Computed values

Compound; Symmetry; Functional; Remark; Result; observed
Y₂MgPd₂ intermetallic; No. 127; PBE; -; V/N 22.6 A^3/atom; -
wurtzite BAs; No. 186; r2SCAN; -; ε∞ (r2SCAN) 9.14; -
CaBe₂Si₂ (calcium beryllium silicide); No. 139; r2SCAN; -; magnetic moment 0.00 μB per atom; -
LiInTe2; P3m1; r2SCAN+rVV10; -; V/N 29.4 A^3/atom; -
YNb₃O₆ (yttrium niobium oxide); No. 189; r2SCAN; -; "mass density 6.02 g/cm^3; energy relative to competing phases -26 meV per atom; E_coh per atom 7.04 eV per atom"; -
Na2BaHgSb2; P3m1; r2SCAN; -; "mass density 5.79 g/cm^3; E_coh per atom 2.34 eV per atom; Fermi-level density of states 0.027 per eV per atom"; -
Sr₂YbIn₂H₂ (strontium ytterbium indium hydride); No. 139; r2SCAN; -; magnetic moment 0.00 μB per atom; -
Sc₂AsCl₂; No. 164; phonons alone in r2SCAN, at 300 K; -; electron λ_mfp (300 K, r2SCAN) 8.2 nm; -
HgHfF₆ (mercury hafnium fluoride); No. 148; r2SCAN; without LO-TO splitting; highest Γ-point phonon frequency 618 cm-1; -
rock-salt AgCl; Fm-3m; PBE0; -; calculated electronic band gap 3.12 eV; band gap = 3.2 eV (298 K)
TiO₅S; No. 9; r2SCAN+D4; -; "lowest optic-mode frequency ω_opt,min 85 cm-1; top of the phonon spectrum at Γ with the LO–TO correction applied 1293 cm-1; total bandwidth of hyperbolic dispersion 653 cm-1; ω_min of the polar optical modes 240 cm-1"; -
CsRh₂PbBi intermetallic; No. 129; a learned potential, which relaxed it where DFT didn't; -; "volume after relaxation with a machine-learning potential only 27.95 A^3/atom; formation energy E_f from a purely MLIP-based relaxation -0.149 eV per atom; energy above hull (E_hull) from relaxation with only a machine learning interatomic potential 91 meV per atom"; -
Ga₂Cs₂As₂O₇; No. 44; r2SCAN+rVV10; -; magnetic moment 0.00 μB per atom; -
Tl₂PbInCl₅ (thallium lead indium chloride); No. 5; optB86b-vdW; -; magnetic moment 0.00 μB per atom; -
Bi₂Te (bismuth telluride); No. 164; r2SCAN+D4; -; "mass density 8.52 g/cm^3; energy relative to competing phases 6 meV per atom; Fermi-level density of states 0.04 per eV per atom"; -
chalcopyrite CuBSe₂; -; HSE06; -; calculated smallest direct band-gap energy Eg,dir 2.39 eV; -